compound & case & method & remark & Cl 2p3/2 core-level binding energy (CLBE, from the surface's pre-adsorption vacuum level, aligned to one measured peak) [eV] \\
\hline
Ge(100)-(2×1) with the dangling bond of every dimer atom saturated by one H & Cl atom (in Cl5Si2; bonded to Si; one of 5 alike) of the adsorbed product of the step Ge-H* + Si2Cl6 → Ge-Si(SiCl3)Cl2* + HCl (SiCl3 = trichlorosilyl), areal coverage of 0.78 per square nanometer & HSE06 ΔSCF on r²SCAN+rVV10 geometries & its lab check passed, but had no case like this; the product may have lower forms & 204.90 \\
hydroxylated monoclinic HfO2(001), with 7.6 bridging OH per nm² & Cl atom (in AlCl2; bonded to Al) of the adsorbed product of the step O-H* + AlCl3 → O-AlCl2* + HCl, coverage 0.95 per nm² & PBEsol ΔSCF on r²SCAN+rVV10 geometries & its lab check passed, but had no case like this; the product may have lower forms & 203.55 \\